Calculated properties

Formula & Space group & Functional & Crystal density [g/cm³] & Energy relative to the most stable decomposition products [meV atom⁻¹] & E$_{coh}$ [eV/atom] & Density of states at the Fermi level [per eV per atom] \\
\hline
orthorhombic HfY$_2$N$_3$ & Immm, #71 & r2SCAN meta-GGA & 8.22 & 22 & 6.79 & 0.18 \\